DFT results

NbOBr2, atomically thin sheet | r2SCAN | conduction band minimum below the vacuum level: 4.80 eV
W2Ru3Pt in P1 | MACE-MPA-0 (machine-learned potential) | cell volume per atom: 15.0 Å³/atom
Sb2SSeTe, Sn substituting for Sb (site 4 of 6) in a sheet, 1 in 18 | SCAN+rVV10 (remark: doubtful: the cells may differ in a second way, such as a distortion that only some of them made, so their differences needn't come from the stated change) | workfunction: 5.33 eV
Ta2Mo2S7Te in P3m1, neutral vacant Mo site (Va_{Mo}) (site 1 of 2), 36-atom supercell | SCAN+rVV10 | density of states within about 0.4 eV of the Fermi energy: 0.435 states/eV per atom
Ba4SrAu in P21/m, (010) surface, 12.5 Å film | r2SCAN | workfunction: 2.31 eV
NiAu2In in I4/mmm | LDA (remark: doubtful: it includes the strain energy of another functional's geometry) | enthalpy of formation: -0.03 eV/atom
TaCoSi in Pnma, neutral Co-on-Ta antisite, 24-atom cell | r2SCAN | density of states within about 0.4 eV of the Fermi energy: 0.485 states/eV per atom | spin polarization around the Fermi energy: 3.43 % | total spin magnetic moment of the cell: 3.308 μ_B | maximum spin magnetic moment on a single atom: 1.686 μ_B
K2NiPbN6O12 in Fm-3, C dopant on a N site (C_{N}), site fraction 1/12 | HSE06 | cell parameter a: 10.65 Å | mean distance between the dopant and its 2 nearest neighbours: 1.218 Å | relative variation of the volume per atom: -0.839 %